DFT results

one Ta atom adsorbed on 4% biaxially tensile-strained free-standing pristine monolayer h-BN, at the transition state for passing through by r²SCAN+rVV10 => structural deformation energy of the sheet 11.45 eV
one V atom on free-standing monolayer GaSe with one Se vacancy in the upper face, at the transition state for passing through by r²SCAN+rVV10 => structural deformation energy of the sheet 3.16 eV